Computed values

| Compound | Theory | Remark | Result |
|---|---|---|---|
| (Ga2O3)0.25(ZnO)0.4(ZrO2)0.35 glass | r2SCAN with HSE06's shift | a learned potential made the glass | calculated Tauc gap 4.05 eV; refractive index at 633 nm 2.018 |
| (In2O3)0.275(ZnO)0.449(Ga2O3)0.174(SnO2)0.101 glass | r2SCAN with HSE06's shift | a learned potential made the glass | refractive index at 633 nm 2.061 |
| amorphous C46H32Si12B10 at 2.359 g/cm³ | r2SCAN+rVV10 | a learned potential made the glass | Young's modulus 211 GPa; mean bond length 1.695 Å; formation energy 0.217 eV/atom; pressure 9.4 GPa |
| Ge20As8S72 glass | r2SCAN with HSE06's shift | a learned potential made the glass; this method failed a lab check: Tauc gap, between like materials | calculated Tauc gap 2.60 eV |
| As34S66 glass | r2SCAN+rVV10 | a learned potential made the glass | density 2.903 g/cm³; Young's modulus 12.4 GPa; mean coordination 2.34; mean bond length 2.252 Å; formation energy -0.0402 eV/atom |
| amorphous Al55Lu30Si9Hf6 oxide | r2SCAN with HSE06's shift | a learned potential made the glass | calculated Tauc gap 5.82 eV; refractive index at 633 nm 1.772 |
| amorphous silicon magnesium oxynitride (Mg/(Si+Mg) = 0.13, N/(N+O) = 0.27) | r2SCAN+rVV10 | a learned potential made the glass | density 2.632 g/cm³; Young's modulus 116 GPa; mean coordination of the cations 4.08; mean bond length 1.724 Å; formation energy -2.37 eV/atom |
| amorphous Ba37Si34Ge29 oxide | r2SCAN with HSE06's shift | a learned potential made the glass | calculated Tauc gap 5.25 eV; refractive index at 633 nm 1.695 |
| Si52N7H41 glass (at.%, 1.725 g/cc) | r2SCAN+rVV10 | a learned potential made the glass | Young's modulus 43.3 GPa; mean coordination 3.87; mean bond length 2.256 Å; formation energy 0.0339 eV/atom; pressure -0.14 GPa |
| In20Ge13Se67 glass | DFT (r2SCAN) | a learned potential made the glass | static dielectric constant 14.4 |
| amorphous Sn41In28Hf24Zn7 oxide | r2SCAN+rVV10 | a learned potential made the glass | density 7.281 g/cm³; Young's modulus 122 GPa; mean coordination of the cations 5.84; mean bond length 2.100 Å; formation energy -2.25 eV/atom |
| amorphous Hf59Ta34Ba7 oxide | r2SCAN with HSE06's shift | a learned potential made the glass | calculated Tauc gap 4.99 eV; refractive index at 633 nm 2.068 |
| (HfO2)0.8(TiO2)0.2 glass | r2SCAN+rVV10 | a learned potential made the glass | density 8.432 g/cm³; Young's modulus 139 GPa; mean coordination of the cations 6.22; mean bond length 2.072 Å; formation energy -3.64 eV/atom |
| (TiO2)0.83(ZrO2)0.17 glass | DFT (r2SCAN) | a learned potential made the glass | static dielectric constant 32.0 |
| Ge6Si23Sb6Te65 glass | r2SCAN with HSE06's shift | a learned potential made the glass | refractive index at 1550 nm 3.340 |
| (In2O3)0.412(ZnO)0.529(Ga2O3)0.059 glass | r2SCAN with HSE06's shift | a learned potential made the glass | refractive index at 633 nm 2.133 |